| compound | symmetry | system | functional | remark | result |
|---|---|---|---|---|---|
| the aqueous cleavage of the Si-N bond of Si(OSi(OH)3)(OH)2-NHSiH3 (a cluster model of nitride with silica on it) by OH⁻ | - | 3 further explicit waters, etchant at 1 mol/L, associative path | ωB97M-V/SMD//B3LYP-D4 | this method missed its lab check; ωB97M-V's Si-N barriers are far below those from measured etch rates | gas-phase ΔE$_{el}$ part of the activation Gibbs energy at 25 °C 43.6 kJ/mol; solvation contribution to the Gibbs free energy of activation (implicit solvent, 25 °C) 3.6 kJ/mol; zero-point vibrational energy (ZPVE) contribution to the Gibbs energy of activation at 25 °C 0.7 kJ/mol; finite-temperature enthalpy correction to the Gibbs free energy barrier (without ZPVE) at 25 °C -8.6 kJ/mol; -TΔS term in the Gibbs free energy barrier at 25 °C 19.9 kJ/mol |
| ring-closed C(CHCH$_{3}$)CHCHCHCH adsorbed on the silicon-terminated (111) face of NiSi$_{2}$ | - | - | rev-vdW-DF2 | - | ΔE$_{ZPE}$ upon adsorption 0.03 eV; adsorbate net charge from Bader charge analysis -1.01 e; work function change upon adsorption at one adsorbate per 1.15 nm² -0.59 eV; highest harmonic vibrational frequency of the adsorbate 3123 1/cm |
| single Cu adatom on Ta(110) with Co in a quarter of its top layer | - | - | r2SCAN+rVV10 | this method missed its lab check on metal adatoms; the slab's magnetism may be an artefact; the added element's arrangement is assumed | atomic adsorption energy with respect to the isolated atom (negative means binding) -4.025 eV |
| hydroxylated (0001) surface of α-Al$_{2}$O$_{3}$ with a bridging OH density of 15.3 nm⁻² | - | reaction O-H* + Si2Cl6 → O-Si(SiCl3)Cl2* + HCl (first ligand exchange; SiCl3 = trichlorosilyl), surface supercell of 1.37 nm² | HSE06-D3(BJ)//r2SCAN+rVV10 | not checked against measurements; other bonds change too | E$_{rxn}$ (separated products vs. separated reactants) -0.79 eV; pre-desorption reaction energy, from separated reactants to adsorbed products -1.52 eV; product desorption energy 0.73 eV |
| clean NiAl(110) | - | Cl atom (bonded to Ni and 2 Al of the surface) of reacted SiH3Cl (split into SiH3 (on Ni) and Cl (on Al and Ni)), adsorbed at an areal density of 1.08/nm² | PBEsol ΔSCF on r2SCAN+rVV10 geometries | not checked against measurements; other products may be lower | Cl 2p3/2 XPS chemical shift referenced to Cl bonded to Si in the free SiH$_{3}$Cl molecule after addition of the adsorbate-free surface's work function -2.68 eV |
| amorphous Ga2O3 | - | O atom (bonded to 2 Ga at 1.77 to 1.80 Å), defect-free, quenched sample 4 | r2SCAN with semicore states | such values missed their lab check; a learned potential made the glass | ¹⁷O C_Q -4.37 MHz |
| Li$_{2}$AuGe | F-43m | DFT-r2SCAN optimised crystal structure | PBEsol | - | ρ₀ × λ, isotropic constant electron mean free path 11.0 ×10⁻¹⁶ Ω m² |
| Cu | Fm-3m | interstitial Cu, Cu-Cu dumbbell on Cu's site, oriented about ⟨100⟩ | r2SCAN | - | ΔV$_{rel}$, 108-site supercell 21.7 Å³; vibrational part of the entropy of formation, ΔS$_{vib}$^f 10.2 k_B; Bader charge of the Cu interstitial -0.12 e |
| amorphous In-Ga-Zn oxide (In:Ga:Zn = 3:2:1) | - | In atom (neighbours O at 2.09, 2.10, 2.13, 2.15, 2.42 and 2.51 Å; nearest metal Ga at 3.09 Å; 2.32 Å from the defect) at an O vacancy (charge +1; the missing O was bonded to 2 In and 2 Ga; nearest metals In at 2.1 Å, Ga at 2.3 Å, In at 2.3 Å, Ga at 2.4 Å and In at 3.0 Å) | HSE06 on r2SCAN geometries | not checked against measurements; a learned potential made the glass; it may ionize in a larger cell; this method's Ga and In couplings were 30 to 70% too small in two measured radicals; the isotropic part lacks core polarization; this form is never the stable one in HSE06 | A$_{iso}$(¹¹⁵In) 160 MHz; principal value of A(¹¹⁵In) with the smallest magnitude 159 MHz; ¹¹⁵In hyperfine coupling tensor principal component (intermediate in magnitude) 160 MHz; largest-magnitude principal value of the ¹¹⁵In hyperfine tensor 162 MHz |
| single N-for-O substitution in amorphous-phase InGaZnO$_{4}$ | - | at an O site with original bond lengths of 1.89 and 1.89 Å (Ga–O) and 2.20 Å (In–O) | DD-PBE0 | a learned potential made the glass; not checked against measurements, and a related check on crystals missed; one site in one model | (+/-) thermodynamic transition level below the conduction band edge 1.07 eV; (+/-) thermodynamic transition level above the valence band edge 2.28 eV |
| clean Sc$_{2}$O$_{3}$(111), bixbyite (D5_3) structure | - | reaction Sc* + Hacac(g) → Sc(acac)* + H* (on O) at a top Sc atom (originally bonded to 5 O), cell area 1.67 nm² | r2SCAN+rVV10 | not checked against measurements; a state may be metastable | energy change on ligand uptake -2.32 eV |
| adlayer of iPr-dad on Co/Si-terminated CoSi2(110) | - | 1.62 nm² cell, iPr-dad: 1,4-diisopropyl-1,4-diazabutadiene | r2SCAN+rVV10//rev-vdW-DF2 | not checked against measurements | adsorption energy per adsorbate averaged over the adlayer, 0.6 per square nanometre, negative if bound -3.12 eV; adsorption energy per adsorbate averaged over the adlayer, 1.2 per square nanometre, negative if bound -3.11 eV; adsorption energy per adsorbate averaged over the adlayer, 1.9 per square nanometre, negative if bound -2.72 eV; adsorption energy per adsorbate averaged over the adlayer, 2.5 per square nanometre, negative if bound -2.01 eV |